rVV10 gives neutral antisite W on the Mo sublattice (site 2 of 2) in ordered W$_{0.25}$Mo$_{0.75}$Te$_{2}$ [P-6m2] (36-atom cell, from the pure elements) a defect formation energy of 0.61 eV.
DFT (PBEsol) predicts that a neutral Hf-on-Zr antisite in a sheet of HfZrSe4 (36-atom cell, from the pure elements) has a defect formation energy of 0.02 eV.